* Pb2SnTiO6 (space group Pmm2), strained +4.5% in shear between [100] and [001]: HSE06 theoretical direct band gap 3.098 eV
* Cd3ICl5, nanosheet: PBE theoretical direct band gap 3.615 eV